PBE run on AuYZn in P6₃/mmc finished: atomic volume = 21 Å3/atom
r²SCAN run on AlB2-type BaGa₂ finished: density = 5.31 g cm⁻³, energy relative to competing phases = -53 meV/atom, cohesive energy of the solid = 3.15 eV per atom, density of states at the Fermi energy = 0.61 per eV per atom